{"compound": "orthorhombic Ca₂Ni₂Rh", "space_group": "#71", "method": "PET-OMat-S (machine-learned potential)", "formation energy [eV/atom]": -0.26}
{"compound": "tetragonal Au₂BrCs₃", "space_group": "#123", "method": "DFT-r2SCAN", "unit cell dimension a [Å]": 4.290, "c [Å]": 12.93, "crystallographic density Dx [g/cm3]": 6.091, "average nearest-neighbor distance ⟨dNN⟩ [Å]": 3.708, "average bond length from Br to its 8 closest atoms [Å]": 3.720}